{"compound": "solute chlorine at the asymmetric Σ75 (3 4̄ 0)/(2 1̄1 10) interface between two body-centred cubic molybdenum grains misoriented by 52.2°", "system": "lowest configuration found in the search, areal density 5.37 solute atoms/nm²", "method": "RPBE", "remark": "not checked against measurements; the solute changed the boundary's structure; a lower structure may exist", "mean solute segregation energy relative to the most stable bulk Mo site (negative for binding) [eV]": -3.51}